According to DFT (r2SCAN), B11 TiAg has a 400–700 nm absorption cross section per volume of a sphere in water in the small-particle limit of 15 μm²/μm³ and a 700–1350 nm absorption cross section per volume of a sphere in water in the small-particle limit of 4.1 μm²/μm³.